Computed values

With GGA-PBEsol, we obtain for ordered Hf0.5Zr0.5O2 (P-4m2) (under 5 GPa pressure) an orientationally averaged refractive index in the long-wavelength limit of 2.322 and a birefringence Δn (ne − no) of -0.097.
Calculations on Rb2Ca2AsSb (P4mm) with GGA-PBEsol yield an orientationally averaged refractive index in the long-wavelength limit of 2.481.
Calculations on BaAl2TiO6 (R-3) with GGA-PBEsol yield an orientationally averaged refractive index in the long-wavelength limit of 1.927 and a birefringence Δn (ne − no) of -0.142.
With GGA-PBEsol, we obtain for SnSi5C6 (P31m) an orientationally averaged refractive index in the long-wavelength limit of 2.772 and a birefringence Δn (ne − no) of 0.064.
With GGA-PBEsol, we obtain for ordered GaP0.8As0.2 (Imm2) an orientationally averaged refractive index in the long-wavelength limit of 3.346.
With GGA-PBEsol, we obtain for HfSn2GeO8 (C2/m) an orientationally averaged refractive index in the long-wavelength limit of 2.144.
Calculations on CdZnSi2P4 (I-4) with GGA-PBEsol yield an orientationally averaged refractive index in the long-wavelength limit of 3.328.
Calculations on ordered Mg0.2Cd0.8S (I-4) with GGA-PBEsol yield an orientationally averaged refractive index in the long-wavelength limit of 2.398.